Computed values

Cs2MgZnSTe2 in Cm, no. 8 / LDA / directionally averaged hole effective mass (harmonic mean): 0.535 m₀
NbCuIn2 in P4/mmm, no. 123 / r²SCAN / ρλ figure of merit for basal-plane transport: 20.88 10⁻¹⁶ Ω m² / c-axis resistivity–mean free path product: 20.66 10⁻¹⁶ Ω m²
AlBN2 in P-4m2, no. 115 / B3PW91 / calculated band gap: 4.36 eV
Mg2Os2P in P4/mbm, no. 127 / vdW-DF-cx / DOS within ~0.2 eV of EF: 0.255 states/eV per atom
ordered Zn0.5Hg0.5Se in Cm, no. 8, +1% uniaxial strain parallel to [001] / r²SCAN / cell volume per atom: 26.0 A^3/atom
In2BNP2 in Cm, no. 8, -0.75% uniaxial strain parallel to [001] / GGA-PBEsol (remark: without LO-TO splitting) / highest optical phonon frequency at Γ: 937 1/cm
SrPbSb2O4Cl2 in Amm2, no. 38 / LDA / formation energy from the elements: -2.01 eV per atom
Ag3Y6Al2In in Immm, no. 71 / GGA-PBEsol / cell volume per atom: 23.7 A^3/atom